Calculated properties

1. Mn on W's site beside an adatom of H in free-standing monolayer 2H-WSe2: HSE06 (remark: the same atoms are lower as another defect; not checked against measurements) binding energy Eb for neutral defects (isolated defects minus complex) 1.65 eV
2. the gas-phase dissociative ionization e⁻ + iPrCpH → iPrCp⁺ (rearranged) + H + 2 e⁻, parent molecule: 1-isopropylcyclopentadiene: CCSD(T)//ωB97X-D3(BJ) thermochemical threshold at 0 K 10.58 eV
3. 4H-carborundum (space group #186), N–O defect pair (N_i–O_i), minimum-energy configuration at every charge state: r2SCAN (remark: not checked against measurements) lowest principal value of the elastic dipole tensor for q = +1, EF = E_VBM (positive = expansive) 10.2 eV, P2 (principal elastic dipole components ordered P1 ≤ P2 ≤ P3, positive = expansive), q = +1, EF = E_VBM 15.5 eV, most positive principal value of the elastic dipole tensor for charge state +1, Fermi level pinned at the VBM (positive for an expansive defect) 50.3 eV
4. InGaZnO4 (amorphous, quench rate = 270 K/ps), Zn atom (bonded to 3 O and 1 H; to 4 O without the defect; 1.79 Å from the defect) at an O vacancy holding one H (charge +1; as H on metal; the missing O was bonded to 1 In, 1 Ga and 2 Zn; nearest metals Ga at 1.9 Å, In at 2.2 Å, Zn at 2.3 Å, Zn at 2.5 Å and Zn at 3.6 Å): r2SCAN (remark: not checked against measurements; a learned potential made the glass; includes a lasting rearrangement of the glass; without the cell's charged background, about 0.2 eV higher per unit of positive charge; with the core hole its sign may differ) Zn 1s binding energy shift without final-state effects, relative to the Zn average in the defect-free film 0.45 eV, initial-state Zn 1s core-level shift (CLS) from the same atom's binding energy in the pristine structure 0.58 eV